First-principles data

We ran HISS+SOC on HfZrV₂C₃N (P2/m) (remark: doubtful: it includes the strain energy of another functional's geometry) and found that its Hf₂V₂C₃N–Zr₂V₂C₃N mixing energy (R3̄m endmembers as reference) is 2.031 meV per atom.